Simulation summary

MACE-MPA-0 (machine-learned potential) run on V8SiGe3 (P422) finished: lowest zone-center optical phonon frequency (negative if imaginary) = 71.40 cm^-1
rVV10 run on VMoNbS6 (vanadium molybdenum niobium sulfide) (Cm, #8), -2% biaxial strain in the (001) plane finished: lowest zone-center optical phonon frequency (negative if imaginary) = 117.6 cm^-1